DFT results

## interface between Y2C and 3C-SiC(001)
r²SCAN with HSE06 band edges results
remark: this method failed its lab check
barrier height ΦBn: 0.56 eV
barrier height ΦBp: 1.66 eV

## a-In2Si2O7 on GaN
r²SCAN with hybrid band edges results
remark: a learned potential made the glass; this method failed a lab check: barrier for electrons
conduction band offset (In2Si2O7 relative to GaN): 0.395 eV

## film of CsCl-type NdHg(110) on hexagonal ZnO(11-20)
r²SCAN+rVV10 with HSE06 band edges results
remark: this method failed a lab check: a barrier's change between two metals on one substrate; 4f levels left out
barrier height ΦBn: -0.30 eV
barrier height ΦBp: 2.82 eV

## interface between HfSi and Si(110), with Sb segregation
r²SCAN with HSE06 band edges results
remark: this method failed its lab check
barrier height ΦBn: 0.23 eV
barrier height ΦBp: 0.89 eV

## interface between CrB and Si(001)
r²SCAN with HSE06 band edges results
remark: this method failed its lab check
barrier height ΦBn: 0.61 eV
barrier height ΦBp: 0.51 eV

## interface between ZrIr2 and Ge(111)
r²SCAN with HSE06 band edges results
remark: this method failed its lab check
barrier height ΦBn: 0.47 eV
barrier height ΦBp: 0.19 eV

## substitutional B on the Si site at the Ti(0001)/4H-SiC(0001) interface, 3.05×10¹⁴ per cm²
DFT-HSE06 results
remark: the cell has a built-in field; a lone dopant may differ; an idealized interface; the same calculation in r2SCAN failed its lab check on Si and Ge
electron Schottky barrier height: 1.09 eV
hole Schottky barrier height: 2.05 eV

## film of CsCl-type TbZn(110) on trigonal CaZn2P2(0001)
r²SCAN+rVV10 with HSE06 band edges results
remark: this method failed a lab check: a barrier's change between two metals on one substrate; 4f levels left out
barrier height ΦBn: 0.97 eV
barrier height ΦBp: 0.52 eV